Within rev-vdW-DF2, the band of the rock of CH3 bonded to Si (mixed with the antisymmetric Si-C stretch of CH3 bonded to Si; the 2nd highest in wavenumber of 3 such; 2 modes per cell) at the reacting site before the step O-SiMe3* + AlMe3 → O-AlMe2* + SiMe4 (earlier: SiMe3(NMe2) binds at O-H and loses NMe2 as HNMe2) on α-cristobalite SiO2(101) with 4.9 single silanols per nm² (1.6 nm² cell) (remark: such values missed their lab check in r2SCAN+rVV10) is found to have an intensity-weighted harmonic frequency ΣI_iω_i/ΣI_i of 748 cm-1.